Co$_2$AlGe (Fm$\bar{3}$m), neutral antisite Al on the Co sublattice, 32-atom supercell, referenced to the pure elements by PET-OMat-S (machine-learned potential) -> E$_f$ 1.84 eV
Ca$_3$Ni$_7$B$_2$ (C2/m), Ag substitutional on Ni (12-fold site), site fraction 1/21 by HSE06 hybrid DFT -> energy of substitution 1.11 eV